r²SCAN+rVV10 with HSE06 band edges run on Fm-3m Au(100) on Fm-3m CaS(100) (remark: this method failed a lab check: a barrier's change between two metals on one substrate) finished: φ_Bn = 1.46 eV, φ_Bp = 1.94 eV